DFT results

## GaBiO4 (space group Cmmm), N substituting for O (next to 1 Bi and 2 Ga), 1 in 16
B3PW91 results
computed widest band gap in the vicinity of the Fermi level: 0.899 eV
computed gap between the highest occupied and lowest unoccupied levels: 0.899 eV
total spin magnetic moment of the cell: 1 Bohr magnetons
maximum local spin moment: 0.655 Bohr magnetons

## scandium indium oxide Sc6In2O (space group Fm-3m)
PBEsol results
D(E) averaged from about 0.4 eV below to about 0.4 eV above E_F: 1.011 states/eV per atom

## Au2PdCu3 (space group P4/mmm)
r²SCAN results
mean atomic volume: 14.1 Å³ per atom

## Hg2SiTe4 (space group I-42m), neutral point defect Hg_{Si}, 35-atom supercell, referenced to the pure elements
r²SCAN results
defect formation enthalpy ΔH_f: 1.34 eV